Computed values

| Formula | Space group | Functional | Remark | Energy of mixing from PbSe and SnSe in the Fm-3m structure [meV/atom] |
|---|---|---|---|---|
| cubic SnPb3Se4 | Pm-3m, no. 221 | B3LYP | doubtful: it includes the strain energy of another functional's geometry | 1.800 |